First-principles data

r²SCAN predicts that Re on B's site in cubic BAs (space group F-43m) has a shortest Re–As separation, defect charge 0 of 2.27 angstrom and an off-center displacement of Re (charge state 0) of 0.03 angstrom.